crystal, symmetry, theory, remark, energy of mixing from TaVGe and TaVSi in the P-62m structure [meV/atom]
Ge1 Si2 Ta3 V3, P-6, LDA, doubtful: it includes the strain energy of another functional's geometry, -11.79
Ge2 Si1 Ta3 V3, P-62m, PBEsol+SOC, doubtful: it includes the strain energy of another functional's geometry, -11.89